DFT results

Calculations on NaBe$_2$F$_5$ (space group C2, no. 5) with DFT-r2SCAN yield a r2SCAN gap without SOC of 7.73 eV.
With DFT-r2SCAN, we obtain for Ba2EuTaO6 (space group R-3) an average Bader volume per Ba atom of 23.2 Å^3, an average Bader volume per Eu atom of 14.5 Å^3, an average Bader volume per Ta atom of 8.9 Å^3 and an average Bader volume per O atom of 14.2 Å^3.
With DFT-r2SCAN, we obtain for Ni$_3$Ir$_2$Cu (space group Fddd, no. 70) a DOS at the Fermi level of 0.97 per eV per atom.
Calculations on ScPaTe$_4$ (space group P2/m, no. 10) with DFT-HSE06 yield a calculated E$_g$^dir of 1.59 eV, a calculated E$_g$ (with SOC) of 1.32 eV and a calculated direct gap E$_g$,dir with spin-orbit coupling included of 1.46 eV.